Calculated properties

DFT (PBEsol) predicts that La2Cu3ZnSn4 in P-4m2 has a D(E) averaged from about 0.2 eV below to about 0.2 eV above E_F of 0.291 states/eV per atom.
DFT-LDA gives TiNi7 in P-6m2 (remark: doubtful) a D(E) averaged from about 0.2 eV below to about 0.2 eV above E_F of 1.547 states/eV per atom.
HSE12s gives C54 TiSi2 (strained +2.25% in shear between [100] and [001]) a D(E) averaged from about 0.2 eV below to about 0.2 eV above E_F of 0.278 states/eV per atom.
r²SCAN+rVV10 gives ScMnGe in I4/mmm a D(E) averaged from about 0.2 eV below to about 0.2 eV above E_F of 0.823 states/eV per atom, a spin polarization near the Fermi level of -30.24 % and a maximum local spin moment of 3.894 μB.
r2SCAN meta-GGA predicts that Ru3Ag2Co2 in C2/m has a D(E) averaged from about 0.2 eV below to about 0.2 eV above E_F of 0.979 states/eV per atom, a spin polarization near the Fermi level of -15.37 % and a maximum local spin moment of 1.930 μB.
optB88-vdW gives cubic CaRuO3 in Pm-3m a D(E) averaged from about 0.2 eV below to about 0.2 eV above E_F of 0.599 states/eV per atom, a spin polarization near the Fermi level of 8.78 % and a maximum local spin moment of 0.947 μB.
DFT (PBEsol) gives Ni2CuSb in P4/mmm a D(E) averaged from about 0.2 eV below to about 0.2 eV above E_F of 0.751 states/eV per atom, a Fermi velocity averaged over the Fermi surface of 3.915 10⁵ m/s, a Voigt–Reuss–Hill shear modulus of 57.93 GPa, a VRH Young's modulus of 156.0 GPa, a C11 of 242.3 GPa and a C12 of 118.0 GPa.
HSE06 hybrid DFT predicts that V8Ge in I4/mmm (in the Mn8Ge lattice) has a D(E) averaged from about 0.2 eV below to about 0.2 eV above E_F of 0.745 states/eV per atom.